With HSE06+rVV10 on r2SCAN+rVV10 geometries, we obtain for Cr single atom on divacancy-defective freestanding h-BN monolayer (remark: the same calculation in r2SCAN+rVV10 missed its lab check) a maximum binding energy over all sites, relative to the free atom (positive = bound) of 6.65 eV, an energy at the penetration transition state, referenced to the free atom of -6.46 eV, a relative energy of the deepest site (zero: adatom on pristine sheet) of -6.46 eV and an energy of the penetration transition state referenced to the adatom on the pristine sheet of -6.27 eV.